DFT results

r²SCAN gives interfacial tellurium impurity on silicon lattice sites, NiSi(010) on Si(001) (areal density 1.69 × 10¹⁴ cm⁻²) (remark: a nearly equal site gives another shift; a lone dopant may differ; an idealized interface; this method failed its lab check) a segregation energy from bulk Si of -1.24 eV, an impurity segregation energy (interface minus bulk NiSi) of -1.51 eV, an energy to move the dopant from the silicon interior to the NiSi interior of 0.27 eV and an electron Schottky barrier height shift, doped minus undoped of -0.27 eV.